Task: estimate the DFT-PBEsol result for a (100) surface slab of PdNi (~13 Å thick ({111} of the parent cubic lattice)).
Answer: work function φ 5.18 eV

Task: estimate the HSE06@PBE result for a neutral native Te interstitial in Cd6S3Se2Te (Cm, #8) (36 atoms per supercell).
Answer: calculated largest gap near E_F 1.314 eV and calculated E_gap (HOMO-LUMO) 1.314 eV